Computed values

With PBEsol, we obtain for Sr2HfZrO6 (space group Pmm2) (at 6 GPa) a maximum distance from O to its first-shell neighbors of 2.090 angstrom and a relative volume change of -3.432 %.
Calculations on HfZr3O8 (space group Pmm2) (-1.6% uniaxial strain along [010]) with PBEsol yield a maximum distance from O to its first-shell neighbors of 2.590 angstrom and a ⟨ε_⊥⟩ of 0.563 %.
Calculations on monoclinic hafnium titanate (space group #11) (at 3 gigapascals) with PBE yield a maximum distance from O to its first-shell neighbors of 2.297 angstrom and a relative volume change of -2.027 %.
With PBEsol, we obtain for Ta2O5 (space group C2/m) (-1.6% uniaxial strain along [010]) a maximum distance from O to its first-shell neighbors of 2.066 angstrom and a ⟨ε_⊥⟩ of 1.566 %.
With PBEsol, we obtain for monoclinic V2TiTaO8 (space group #8) (-1% (001) biaxial strain) a maximum distance from O to its first-shell neighbors of 2.200 angstrom and a strain along the (001) plane normal of 0.810 %.
Calculations on monoclinic SnGa4O8 (space group #12) (+1.5% (100) biaxial strain) with PBE yield a maximum distance from O to its first-shell neighbors of 2.139 angstrom and a strain along the (100) plane normal of -1.771 %.
With PBEsol, we obtain for orthorhombic TiWO4 (space group #30) a maximum distance from O to its first-shell neighbors of 2.077 angstrom.
With PBE, we obtain for monoclinic Al2GaInO6 (space group #8) (uniaxially strained by +1% along [100]) a maximum distance from O to its first-shell neighbors of 1.987 angstrom and a ⟨ε_⊥⟩ of -0.325 %.
Calculations on orthorhombic TiGeSi2O8 (space group #71) (+2% (100) biaxial strain) with r²SCAN yield a maximum distance from O to its first-shell neighbors of 2.008 angstrom and a strain along the (100) plane normal of -1.146 %.
With PBEsol, we obtain for monoclinic ZnSnMg4O6 (space group #10) (at 2 gigapascals) a maximum distance from O to its first-shell neighbors of 2.390 angstrom and a relative volume change of -1.366 %.
With r²SCAN, we obtain for orthorhombic WTiO5 (space group #31) (-1.2% (001) biaxial strain) a maximum distance from O to its first-shell neighbors of 2.012 angstrom and a strain along the (001) plane normal of 0.989 %.
With LDA, we obtain for SrTaNb2O6 (space group Amm2) (-2% biaxial strain in the (100) plane) a maximum distance from O to its first-shell neighbors of 2.147 angstrom and a strain along the (100) plane normal of 2.021 %.